Calculated properties

the reaction CH* + O* → OH* + C* on Pt(111) / r2SCAN+rVV10//rev-vdW-DF2 (remark: not checked against measurements) / surface reaction energy ΔE, each adsorbate in its own cell 0.44 eV
Al,Si-codoped polar orthorhombic (Pca2_1) Hf₀.₅Zr₀.₅O₂ with Al on 6.25% and Si on 3.12% of the cation sites and compensating vacancies on 1.56% of the O sites, stress-free, single Zr₁₅Hf₁₄Al₂SiO₆₃ special quasirandom structure, lowest-barrier path found without constraints for polarization reversal in 32 formula units / DFT (r2SCAN) (remark: not checked against measurements; the polar phase is strongly distorted) / polarization reversal barrier 16.6 meV per formula unit
Pd3Pb (Pm-3m), r2SCAN structure / HSE06 + Boltzmann transport with a constant mean free path (remark: the same calculation in r2SCAN missed its lab check) / Hall carrier concentration n_H at 295 K (from the magnitude of the mean R_H) 0.134 ×10²² cm⁻³ / Hall mobility μ_H at 295 K per nanometer of mean free path 8.77 cm²/(V s)
clean Mo(110), reaction RuO4 → RuO3* + O* (dissociative adsorption), 1.12 nm² supercell / r2SCAN+rVV10 (remark: other bonds change too) / ZPE(product) − ZPE(separated reactants) -0.03 eV
SiH₃Cl on clean W(110), 0.88 intact molecules per nm² / r2SCAN+rVV10 (remark: this method missed its lab check; at best metastable, as a reacted form is lower in r2SCAN+rVV10) / adsorption energy, defined as E(adsorbate/surface) − E(surface) − E(free adsorbate) -3.19 eV
Si-Si bond oxidation in an aqueous medium with HO₂⁻ as the oxidant (silicon represented by a Si(SiH₃)(OH)₂-SiH₃ cluster), stepwise oxidative pathway, 1 M etchant, 3 added explicit waters / ωB97M-V/SMD//B3LYP-D4 (remark: this method missed its lab check; the change with temperature is unreliable) / activation free energy at 80 °C (largest rise from the reactants or any earlier minimum) 27.9 kJ/mol / log10 of the Eyring rate constant per bond (s⁻¹) at 80 °C and 1 M etchant 8.7
Mo–O bond cleavage in MoO₂(OH)-OMoO₂OH (a cluster model of MoO₃) by HF together with H₃O⁺ in aqueous solution, 3 additional explicit water molecules, 1 M preassociated etchant, incoming ligand binds to the metal first / LC-ωPBE-D3(BJ)/SMD//B3LYP-D4 (remark: this method missed its lab check; rough, as its top isn't a saddle; B3LYP-D4 and ωB97M-V disagree, so the saddle may be misplaced; the metal has fewer neighbors than in many solids, so may react far more easily than its film; the metal may hold too few waters; ωB97M-V's barriers on metals are below measured ones; forms with a further bridge, which can be much lower, were left out) / activation free energy at 25 °C (largest rise from the reactants or any earlier minimum) 36.1 kJ/mol / log10(k_Eyring/s⁻¹) per bond at 25 °C with 1 mol/L pre-associated etchant 6.5
epitaxial Ag strained to the in-plane lattice of Ta(110) / DFT (PBEsol) (remark: the same calculation in r2SCAN+rVV10 missed its lab check on wetting) / ΔE_f (ML 1) per atom vs. unstrained bulk metal, negative for wetting -0.42 eV / incremental formation energy per atom of layer 2 vs. unstrained bulk metal -0.10 eV / incremental formation energy per atom of layer 3 vs. unstrained bulk metal 0.07 eV / energy per unit area to cover the bare substrate with one monolayer taken from the bulk metal -0.88 J m⁻² / monolayer binding energy per adatom, relative to atoms in vacuum, for the first ML (> 0 if bound) 3.50 eV / burial energy per atom of the first monolayer, below the substrate's top layer 1.31 eV
reaction Ti(N(CH3)2)3(Cp)* → Ti(cyclo[CCHCHCHCH])(N(CH3)2)3* + H* on Al-terminated γ-TiAl(110) / RPBE//rev-vdW-DF2 (remark: this method puts whole depositions too far uphill) / surface reaction energy ΔE, each adsorbate in its own cell 0.02 eV
amorphous oxide of In and Ga in the atomic ratio 3:1, In atom (bonded to 6 O; 3.54 Å from the defect) at interstitial H (charge -1; as H on metal; nearest metals In at 1.8 Å, In at 2.2 Å, In at 2.5 Å, In at 3.0 Å and In at 3.1 Å) / HSE06 on r2SCAN geometries (remark: such values missed their lab check, which had only other elements; a learned potential made the glass; usually not the lowest form at this charge; the sign means little, as η is near 1) / C_Q(¹¹⁵In) -236 MHz
Si-Si bond scission (Si cluster model: Si(OH)₃-SiH₃, etchant: HF + H₃O⁺, solvent: water), with 3 extra water molecules treated explicitly, 1 mol L⁻¹ preassembled etchant, via an associative pathway / DLPNO-CCSD(T)/CBS//B3LYP-D4 plus ωB97M-V/SMD solvation (remark: this method missed its lab check) / activation free energy at 25 °C (largest rise from the reactants or any earlier minimum) 103.2 kJ/mol / log10(k_Eyring/s⁻¹) per bond at 25 °C with 1 mol/L pre-associated etchant -5.3
gas-phase dissociative ionization e⁻ + SnCl3(OiPr) → SnCl2(OiPr) + Cl⁺ + 2 e⁻ / B2GP-PLYP-D3(BJ)//ωB97X-D3(BJ) (remark: not checked against measurements) / 0 K thermochemical threshold energy 16.43 eV
wurtzite AlN with B on 12.5% of the cation sites and La on 12.5% of the cation sites, stress-free, one quasi-random Al36B6La6N48 cell / hybrid DFT (HSE06) (remark: not checked against measurements) / a lattice parameter 3.208 Å / unit-cell parameter c 5.034 Å
gaseous TiCl2(NH3), name: amminedichlorotitanium / binary-encounter-Bethe (BEB) theory on Hartree-Fock orbitals with an ωB97M-V threshold (remark: not checked against measurements; Hartree-Fock's electronic state may differ from DFT's) / maximum total electron-impact ionization cross section 13.1 Å² / incident electron energy at maximum ionization cross section 72 eV
OH-covered a-SiO₂ with 4.1 OH nm⁻², reaction O-H* + O-SiH2(NHtBu)* → (O)2SiH2* + tBuNH2 (later ligand exchange; following O-H* + SiH2(NHtBu)2 → O-SiH2(NHtBu)* + tBuNH2; the grafted Si is bonded to one O of the surface), 1.45 nm² supercell / rev-vdW-DF2//r2SCAN+rVV10 (remark: not checked against measurements; may be largely strain; one patch of a glass that a learned potential made) / reaction energy with products at infinite separation 0.67 eV / energy of reaction to the adsorbed products (desorption not included) 0.05 eV / product desorption energy 0.62 eV
AlH(CH₃)₂ adsorbed on O-precovered (16.7 nm⁻²) Al-terminated RuAl(100), supercell area of 1.07 nm² / rev-vdW-DF2 (remark: the surface itself rearranges; an adsorbed state may be short-lived; it may split as it lands; the layer has a lower arrangement that the search missed) / q_ads (Bader) 0.11 e / ΔWF on adsorption -0.40 eV / ω_max of the adsorbate (harmonic) 3014 cm⁻¹